crystal & space group & system & functional & remark & result & measured \\
\hline
Nb2AsP & Imm2 & (010) surface, 5.2 Å thick layer & GGA-PBEsol & doubtful: it includes the strain energy of another functional's geometry & surface energy 2.73 J/m² & - \\
BaPtSi3 & I4mm & (100) surface, 8.8 Å film & r²SCAN & - & work function 3.60 eV & - \\
AuCuSn2 & P-3m1 & (11-20) surface, 4.2 Å film & GGA-PBEsol & - & density of states within about 0.2 eV of the Fermi level 0.596 states/eV per atom & - \\
Pd2GeSi & Pmc21 & - & GGA-PBE & - & volume 15.8 Å³ per atom & - \\
Ti3ZrSi4 & Pm & scandium incorporated on the zirconium sublattice (Sc_Zr), at a (100) biaxial strain of -2.4% (ordered structure's axes), site fraction 1/4 & SevenNet-0 (machine-learned potential) & - & substitution energy 0.14 eV & - \\
Ag3Al & Pm-3m & - & GGA-PBE & doubtful & energy of mixing from Ag and Al in the Fm-3m structure -46.84 meV/atom & - \\
NiBe3 & I4/mmm & (100) surface, 6.3 Å thick layer & r²SCAN & doubtful: it includes the strain energy of another functional's geometry & surface energy 2.51 J/m² & - \\
MnP-type NiSi & - & (001) surface, 5.5 Å thick layer & GGA-PBE & doubtful: it includes the strain energy of another functional's geometry & surface energy 2.04 J/m² & - \\
Ga2SeS & P-6m2 & - & PBE0 & - & calculated widest gap near the Fermi level 2.615 eV; calculated gap between filled and empty levels 2.615 eV & - \\
GaPO4 & I-4 & Ge substituting for P, 1 in 5 & GGA-PBE & - & lattice constant a 5.047 Å; lattice constant c 7.600 Å; mean distance from the doped site to its 4 nearest neighbours 1.763 Å; change in volume per atom 3.322 % & - \\
CuPt-ordered GaAlAs2 & R3m & (11-20) surface, 10.1 Å film & r²SCAN & - & mean distance to the nearest neighbour 2.437 Å; distance between the film's outermost nuclei 8.465 Å; shortest distance between two atoms 2.416 Å & - \\
PbGe & F-43m & (110) surface, 18.2 Å thick layer & GGA-PBE & - & calculated band gap 0.00 eV & - \\
Y3BiO4Se2 & Amm2 & - & MACE-MPA-0 (machine-learned potential) & - & volume 18.3 Å³ per atom & - \\
orthorhombic tridymite (SiO2) & C2221 & (110) surface, 4.3 Å thick layer & GGA-PBEsol & - & ionization energy 8.37 eV & SiO2 (amorphous): ionisation energy = 9.4 eV \\
Ir3CaSrO8 & R3m & neutral missing iridium atom (v_Ir), 26-site supercell & r²SCAN & - & density of states within about 0.4 eV of the Fermi level 0.591 states/eV per atom & - \\
YLaC2I2 & Cm & ultrathin sheet, 1 ML & MACE-MPA-0 (machine-learned potential) & doubtful: it includes the strain energy of another functional's geometry & formation energy -1.00 eV per atom & - \\
scheelite ZrGeO4 & - & (001) surface, 10.5 Å thick layer & PET-OMat-S (machine-learned potential) & - & surface energy 0.85 J/m² & - \\
CuPt-type Ga2AsSb & - & (11-20) surface, 10.6 Å thick layer & WC & - & electron affinity 4.16 eV & - \\
MoW2TaN4 & Amm2 & - & r²SCAN & - & formation energy -0.55 eV per atom & - \\
ilmenite SnCdO3 & - & (11-20) surface, 8.2 Å thick layer & revPBE & doubtful: it includes the strain energy of another functional's geometry & surface energy 0.90 J/m² & - \\
SnHfO4 & C2/m & (100) surface, 5.3 Å thick layer & r²SCAN & - & electron affinity 3.96 eV & - \\
Zn5S4Se & Imm2 & (100) surface, 7.7 Å film & r²SCAN & - & surface energy 0.51 J/m² & - \\
GaCuCoAs & Pmn21 & (010) surface, 5.8 Å thick layer & RPBE & - & work function 4.32 eV & - \\
ZrHfO4 & P21/m & - & LDA & doubtful: it includes the strain energy of another functional's geometry & formation energy -3.95 eV per atom & - \\
Ni3Pd3Rb4S8 & C2 & chromium incorporated on the nickel sublattice (Cr_Ni) (site 3 of 3), substituted fraction x = 1/6 & GGA-PBE & - & substitution energy 0.02 eV & - \\
FeB-type HfSi & - & (100) surface, 6.8 Å thick layer & rVV10 & - & density of states within about 0.2 eV of the Fermi level 0.564 states/eV per atom & - \\
Bi2Mg2Ca & P-3m1 & (0001) surface, 22.8 Å thick layer & GGA-PBEsol & - & electron affinity 3.10 eV & - \\
NiPt2Fe & Pmmm & (110) surface, 8.6 Å thick layer & LDA & - & magnetic moment 1.03 μB per atom & - \\
AlGa4P5 & I-4 & - & r²SCAN & doubtful: it includes the strain energy of another functional's geometry & formation energy -0.56 eV per atom & - \\
Al2NiCo & P21 & (001) surface, 9.1 Å thick layer & GGA-PBEsol & - & work function 4.48 eV & - \\
Al6P5As & P3m1 & neutral missing aluminum atom (v_Al) (site 1 of 6), 48-site supercell & GGA-PBEsol & doubtful: the moment doesn't fit the electron count, so bands are partly filled on this k-mesh & net spin moment of the cell 1.203 μB; largest spin moment on one atom 0.220 μB & - \\
InAl2GaO6 & R3 & - & MACE-MPA-0 (machine-learned potential) & - & shear modulus (Hill average) 98.40 GPa; Young's modulus (Hill average) 252.1 GPa; elastic constant C11 364.6 GPa; elastic constant C12 155.0 GPa; elastic constant C13 102.9 GPa; elastic constant C33 297.5 GPa & - \\